Calculated properties

HSE06 hybrid DFT predicts that Y2Fe2Ga (space group Immm) (remark: doubtful) has an energy of formation of -0.17 eV per atom.
optB88-vdW gives CaCo2SiP (space group I4mm) an energy of formation of -0.80 eV per atom.
MACE-MPA-0 (machine-learned potential) predicts that NbVW2 (space group Cmmm) has a shear modulus (Hill average) of 93.67 GPa, a Young's modulus (Hill average) of 252.8 GPa, a Poisson's ratio (Hill average) of 0.350, a longitudinal speed of sound in a polycrystal of 5.527 km/s, a transverse speed of sound in a polycrystal of 2.658 km/s and an elastic Debye temperature of 352.9 K.
MVS predicts that CoWF6 (space group R-3) has a density of states within about 0.2 eV of the Fermi level of 0.347 states/eV per atom, a spin polarisation near the Fermi level of -100 % and a largest spin moment on one atom of 2.700 μB.
r2SCAN meta-GGA predicts that ordered Si0.75Sn0.25 (space group I4/mmm) has a density of 4.690 g/cm³, a mean distance to the nearest neighbour of 2.862 Å, a lattice constant a of 4.548 Å, a lattice constant c of 6.947 Å and a mean distance from the Si site to its 12 nearest neighbours of 2.980 Å.
PET-MAD-S 1.6+D3(BJ) (machine-learned potential) predicts that AgSbS (space group C2/m) (1.5 GPa) has a lowest optical phonon at the zone centre (negative if imaginary) of 35.89 cm⁻¹.
SevenNet-l3i5 (machine-learned potential) predicts that CuSc3As2Te2 (space group P-4m2) has a shear modulus (Hill average) of 6.43 GPa, a Young's modulus (Hill average) of 18.38 GPa, an elastic constant C11 of 56.88 GPa, an elastic constant C12 of 33.28 GPa, an elastic constant C13 of 40.27 GPa and an elastic constant C33 of 49.01 GPa.
DFT-LDA gives TiPtCuIn (space group F-43m) a computed band gap of 0.00 eV.
GGA-PBEsol gives ZrAgAl (space group I4mm) an energy of formation of -0.31 eV per atom.
r2SCAN+rVV10 predicts that CrGa2S4 (space group P-3m1) (+1.5% equibiaxial strain in (0001)) has a net moment of 0.55 μB per atom.
GGA-PBEsol gives LaLuNb2O8 (space group Cm) (-1% biaxial strain in the (001) plane) an energy relative to the unstrained cell of 1.917 meV/atom and a mean in-plane stress, positive in tension of -2.307 GPa.
HSE06 hybrid DFT predicts that Na2TlGaSe6 (space group Cm) has an energy of formation of -0.45 eV per atom.
PET-OMat-S (machine-learned potential) predicts that Ga2N (space group I41/amd) has a volume of 13.2 Å³ per atom.
HSE06 hybrid DFT predicts that Ba4Ge2SeS7 (space group P1) (in the unit cell of Ba4Si2SeS7) has a computed band gap of 3.18 eV.
r2SCAN meta-GGA predicts that NiAs-type IrSb has a volume of 19.6 Å³ per atom.
DFT-LDA predicts that CaAl2S4 (space group R-3m) has a volume of 21.3 Å³ per atom.